Calculated properties

r2SCAN+rVV10 gives a surface F atom (bonded to Si, and to Al of the adsorbate; level with the adsorbate-free surface's top heavy atom) beside reacted AlMe2Cl (split into CH3AlClF (with F from the slab, on F) and CH3 (on Si)) on F/Si(100)-(2×1) (1 ML, one F per dimer atom) (adsorbate coverage of 0.85 per nm²) (remark: other products may be lower) a F-Si bond distance of 1.72 Å and a F(surface)-Al(adsorbate) bond distance of 1.92 Å.

ωB97M-V//ωB97X-D3(BJ) gives the gas-phase dissociation MoCl3(OtBu)⁺ → MoCl3 + OtBu⁺ (rearranged) (remark: not checked against measurements) a ΔE_diss(0 K) of 1.36 eV.

ωB97M(2)//PBE0-D3(BJ) gives the gas-phase reaction AsEt3 + HF → AsEt2F + C2H6 (remark: not checked against measurements; the barrier from the reactants' complex may be much higher) a single-step enthalpy barrier at 298 K from separated reactants of 203.9 kJ mol⁻¹.

r2SCAN+rVV10 predicts that the reaction O-H* + Ge2H6 → O-GeH3* + GeH4 on amorphous SiO2 with 4.1 OH per nm² (1.45 nm² cell) (remark: one patch of a glass that a learned potential made; the slab has a lower form) has a transition-state Bader charge of the reacting O atom of -1.45 e and a transition-state Bader charge of the reacting H atom of 0.53 e.

r2SCAN + Landauer transport gives Ti in the core of a Σ7 (0001) twist GB in hexagonal close-packed Ru (taking the place of ruthenium atoms, 0.75 solute atoms per square nanometre) (remark: this method missed its lab check on pure metals' clean boundaries; may not be converged) an increase in resistance-area product over the clean boundary of 0.017 fΩ m², a specific resistance of 0.644 fΩ m², an average electron reflection coefficient of 52.1 % and a Landauer conductance per unit area of 0.8082 ×10¹⁵ S/m².

rev-vdW-DF2 predicts that MoO2(acac)2 adsorbed on Mo(110) precovered with 9.1 H per nm² (1.75 nm² cell, acac: acetylacetonate) (remark: this method missed its lab check on clean surfaces; an adsorbed state may be short-lived) has a change in adsorption energy relative to the clean surface (positive = weaker binding) of 0.40 eV.

ωB97M-V//ωB97X-D3(BJ) gives gaseous MoOF2⁻ (anion of: difluorooxomolybdenum) a spin multiplicity of the ground state of 2.

ωB97X-D3(BJ) gives gaseous CoCl(OH) (name: chloro(hydroxo)cobalt) a zero-point vibrational energy of 0.363 eV.